First-principles data

amorphous HfO₂ surface with an OH density of 6.7 nm⁻², reaction Si2H6 → SiH3* + SiH3*, 1.19 nm² cell; r²SCAN+rVV10 (remark: this method missed its lab check on barriers; one patch of a glass that a learned potential made; other bonds change too); activation barrier from the adsorbed state 0.74 eV; ETS − E(separated reactants) 0.13 eV
bare Ru(0001), reaction CoCp(CO)2 → Co(C5H5)(CO)* + CO* (CoCp(CO)2 = dicarbonyl(cyclopentadienyl)cobalt) at a full inhibitor layer of acetic acid (bound by AcOH → C2H3O2* + ½ H2; 7.6 per nm²), 1.57 nm² cell, gas at 10 Pa; transition-state theory on optB88-vdW//r²SCAN+rVV10 (remark: not checked against measurements; from a constrained structure, not a true saddle; its electronic state is in doubt; the final products' energy is unknown; the inhibitors move aside, over an unknown barrier; with estimated vibrations); log10 of the net rate per site in s⁻¹ at 150 °C, ignoring competing reactions -75.0; log10 of the net rate per site in s⁻¹ at 250 °C, ignoring competing reactions -60.9; log10 of the net rate per site in s⁻¹ at 350 °C, ignoring competing reactions -51.4
(110) face of molybdenum with a half monolayer of atomic oxygen adsorbed in threefold hollow positions (2×1 periodicity), reaction Ru(tmm)(CO)3 → RuC6H6O2* + CO* (Ru(tmm)(CO)3 = tricarbonyl(trimethylenemethane)ruthenium), 1.12 nm² cell; rev-vdW-DF2//r²SCAN+rVV10 (remark: r2SCAN+rVV10 missed its lab check on barriers; a lower, reacted state exists); activation barrier from the adsorbed state 0.47 eV
bare (110) face of tungsten, reaction Hf(MeCp)2Me2 → C14H19Hf* + H* (by C-H scission; Hf(MeCp)2Me2 = dimethylbis(methylcyclopentadienyl)hafnium) at a full inhibitor layer of acetic acid (bound by AcOH → C2H3O2* + ½ H2; 7.4 per nm²), 1.48 nm² cell; r²SCAN+rVV10 (remark: not checked against measurements; from a constrained structure, not a true saddle; the inhibitors move aside, over an unknown barrier); ETS − E(separated reactants) 4.39 eV; activation barrier from the adsorbed state 4.87 eV; shift of the transition-state energy by the inhibitor, inhibited less uninhibited surface, each at its best site 6.98 eV